Calculated properties

According to r²SCAN, a (001)-oriented V₇W₂Mo₂ surface [C2/m, No. 12] (11.4 Å thick layer) has an electron work function of 4.15 eV.